Calculated properties

T-phase (P42/nmc) ZrO$_{2}$ (100) film with 8 layers of metal ions and vacuum on both sides, indexed on a 3.6 × 3.6 × 5.2 Å cell, 2×1 cell, bare; r²SCAN+rVV10 (remark: not checked against measurements; the film left that phase as it relaxed, and what it became depends on the search); slab energy in excess of the bulk crystal divided by the total area of both surfaces: 1.582 J m⁻²; total energy relative to the bulk m-phase (P21/c): 522.5 meV per cation; magnitude of the vacuum-level step across the film: 0.00 eV
freestanding HfO$_{2}$ membrane with (101) faces and 8 cation layers, derived from the polar oIII polymorph (Pca2_1), polar axis c, with 1 × (O replaced by NH) on each face per 36 Å² cell; one-shot HSE06 on r²SCAN+rVV10 orbitals and geometries (remark: not checked against measurements; includes the effect of the field from its faces' net charge; it may have no barrier to the lower form; only metastable); surface excess energy per unit area, averaged over the top and bottom surfaces and referenced to the crystal and free NH$_{3}$ and H$_{2}$O at 0 K: 2.317 J m⁻²; ΔE vs. bulk m-phase (P21/c) and free NH$_{3}$ and H$_{2}$O at 0 K: 729.9 meV per cation; reaction energy relative to the bare film per O replaced by NH, with NH$_{3}$ consumed and H$_{2}$O released (negative if favorable): 0.878 eV
a free-standing (010) film of 4 cation layers cut from monoclinic (P21/c) Hf0.5Zr0.5O2, Hf and Zr in alternate planes, bare; r²SCAN+rVV10 (remark: not checked against measurements; the film left that phase as it relaxed, and what it became depends on the search); slab energy in excess of the bulk crystal divided by the total area of both surfaces: 1.480 J m⁻²; total energy relative to the bulk m-phase (P21/c): 613.4 meV per cation; magnitude of the vacuum-level step across the film: 0.00 eV
free-standing wurtzite (P6_3mc) GaN(0001) slab with 2 cation layers, 2×2 cell, with 1 × (N³⁻ added on the positive face and N³⁻ taken off on the negative face) per 35 Å² cell, faces named by its polarization as cut; one-shot HSE06 on r²SCAN+rVV10 orbitals and geometries (remark: not checked against measurements; the film left that phase as it relaxed, and what it became depends on the search; the phase may yet survive in DFT); slab energy in excess of the bulk crystal divided by the total area of both surfaces: 2.293 J m⁻²; energy relative to bulk wurtzite (P63mc): 1257.3 meV per cation